Simulation summary

HfTiSi2 (space group Pmn21), neutral missing Hf atom, 32-atom cell by r2SCAN -> average DOS within approximately ±0.4 eV of the Fermi level 0.406 states/eV per atom
TaWMo2P4 (space group Amm2), S on the P site (next to 3 Mo, 1 Ta and 2 W), 8.33% S by r2SCAN -> average DOS within approximately ±0.4 eV of the Fermi level 0.440 states/eV per atom